DFT results

Within HSE06 hybrid DFT, interstitial oxygen in amorphous InGaZnO4 quenched at 270 K/ps (at a site where it rests at charge 0 as a peroxide ion, with O bonded to Ga at 1.90 Å, Ga at 2.04 Å, and O bonded to In at 2.31 Å, Zn at 2.31 Å, In at 2.63 Å, Fermi level at the conduction band minimum, against ½O2) (remark: a learned potential made the glass; not checked against measurements, and a related check on crystals missed; one site in one model) is found to have a formation energy (charge 0) of 0.90 eV and a formation energy (charge -2) of -0.96 eV.